Calculated properties

Within GGA-PBEsol, the Y5AuTe4 (001) surface (I4/m) (slab thickness = 9.1 Å) is found to have a WF of 3.21 eV.
the Zr10Ga6N (10-11) surface (P-31m) (slab thickness = 8.7 Å) was studied in GGA-PBEsol, where its WF equals 3.54 eV.
Within DFT-LDA, the (100) surface of Sc3SiSe (P21/m) (14.9 Å film) is found to have a WF of 3.30 eV.
the LaIrGa3 (100) surface (I4mm) (slab thickness = 6.4 Å) was studied in SCAN+rVV10, where its WF equals 4.04 eV.
The (110) surface of Ti5Ru3 (P4/mmm) (10.8 Å film) was studied in HSE, where its WF equals 4.42 eV.
the Ti2Ge (100) surface (P4/nmm) (slab thickness = 11.0 Å) was studied in r²SCAN+SOC, where its WF equals 3.86 eV.
Within HSE, a (001) film of Ba3Ag2Sn2 (about 8 Å thick (on the ordered crystal's own axes), with In for the outermost Sn) is found to have a WF of 2.59 eV.
The (110) surface of SrY3In2 (Pmc21) (14.0 Å film) was studied in optPBE-vdW, where its WF equals 3.54 eV.
The (110) surface of MgSc5Zn4 (P4/mmm) (9.3 Å film) was studied in BEEF-vdW, where its WF equals 3.82 eV.
the Ti2W (110) surface (I4/mmm) (slab thickness = 6.8 Å) was studied in optB88-vdW, where its WF equals 4.74 eV.
Within GGA-PBEsol, a (10-10) film of LaRuZn (about 12 Å thick (on the ordered crystal's own axes), with Nd for the outermost La) is found to have a WF of 3.10 eV.
the HfRhCoGa (110) surface (F-43m) (slab thickness = 8.6 Å) was studied in GGA-PBEsol, where its WF equals 4.31 eV.
Within GGA-PBEsol, a (110)-oriented slab of Ca2YZn3 (thickness of about 8 Å, with substitution of the outermost Ca by Sr) is found to have a WF of 3.10 eV.
An atomically thin sheet of ZrVS2Se2 (P2/m) (1L) was studied in TASK, where its WF equals 5.98 eV.
Within GGA-PBEsol, the Sb5Se5S2 (100) surface (C2/m) (slab thickness = 19.7 Å) is found to have a WF of 4.45 eV.
Within GGA-PBEsol, the HfZr2C3 (10-10) surface (P-3m1) (slab thickness = 8.5 Å) is found to have a WF of 3.61 eV.